With rev-vdW-DF2, we obtain for SnGeSb₂Te₅ in R3m, no. 160 (-1.2% biaxial strain in the (0001) plane) a calculated band-gap energy of 0.0 eV.

With SevenNet-l3i5 (machine-learned potential), we obtain for intermetallic CoAl₃ in Pm3̄m, no. 221 (+1.2% uniaxial strain along [111]) (remark: without LO-TO splitting) an ω_max(Γ) of 423 1/cm.

Calculations on InSn in Cmme (at 0.5 GPa) with GGA-PBE yield an electronic density of states near the Fermi level (within about 0.2 eV) of 0.471 states/eV per atom and a mean magnitude of the group velocity on the Fermi surface of 10.22 10⁵ m/s.

Calculations on GeSi₃O₈ in Cmmm, no. 65 (+0.8% biaxial strain in the (001) plane) with TPSS yield a mean atomic volume of 8 Å³/atom.

With GGA-PBE, we obtain for Y4Mn13B4 in Cmmm a formation energy per atom of 0.1 eV per atom.

Calculations on Sn₃C₂Ge in P3m1, no. 156 with GGA-PBEsol yield a formation energy per atom of 0.7 eV per atom.

With PBE0@PBE, we obtain for hafnium zirconium sulfide (HfZrS₄) in P2/m, no. 10 (-1% biaxial strain in the (100) plane) a calculated band-gap energy of 2.2 eV.

Calculations on lithium aluminum sulfide (LiAlS₂) in P3m1, no. 156 (+3% biaxial strain in the (0001) plane) with HSE yield a calculated direct gap E_g,dir of 2.412 eV.

With GGA-PBEsol, we obtain for mercury zinc gallium arsenide (HgZnGaAs₂) in P2/m, no. 10 an electronic density of states near the Fermi level (within about 0.2 eV) of 0.350 states/eV per atom.

With GGA-PBEsol, we obtain for SiGe in Cm, no. 8 (-2.4% uniaxial strain along [010]) (remark: doubtful: the gap is so narrow that the bands may be crossed or inverted) a calculated band-gap energy of 0.1 eV. In experiments on Si0.5Ge0.5 (alloy, amorphous), the optical gap is 1.45 eV (film, hydrogenated a-Si,Ge:H, about 50 at.% Ge, glow discharge, Tauc plot).

Calculations on ZrHfC2 in R-3m with GGA-PBEsol yield a lowest Γ-point phonon frequency excluding acoustic modes (imaginary reported as negative) of 165.5 1/cm.

With GGA-PBE, we obtain for body-centered cubic Mo a C44 of 100.9 GPa. In experiments on it, the C44 is 110 GPa (bcc, single crystal, 298 K).